Task: estimate the PBE result for C3 N3 Nb4 Ta2 [Pc] (2/2 superlattice).
Answer: ρ_calc 9.995 g cm⁻³, average nearest-neighbor distance 2.240 Å, unit cell dimension a 5.943 Å, unit-cell parameter b 6.018 Å, lattice parameter c 7.746 Å and cell angle beta (conventional cell) 103.3 deg

Task: estimate the PBEsol result for Co2PtCu intermetallic [P2/m].
Answer: ρ_calc 12.98 g cm⁻³, average nearest-neighbor distance 2.545 Å, unit cell dimension a 4.362 Å, unit-cell parameter b 2.624 Å, lattice parameter c 4.425 Å and cell angle beta (conventional cell) 107.9 deg